Task: estimate the PBEsol+D3(BJ) result for Al5InGa2Sb4As4 (P1, #1) (remark: doubtful: it includes the strain energy of another functional's geometry).
Answer: energy of mixing from Al5Ga3Sb4As4 and Al5In3Sb4As4 in the Cm structure 4.569 meV/atom